Calculated properties

## Ga4Al3Sb7 (space group R3), neutral missing Sb atom (v_{Sb}) (next to 2 Al and 2 Ga), 28-site supercell
PBEsol results
calculated ε(lowest unoccupied) − ε(highest occupied): 0.000 eV
calculated widest band gap in the vicinity of the Fermi level: 0.206 eV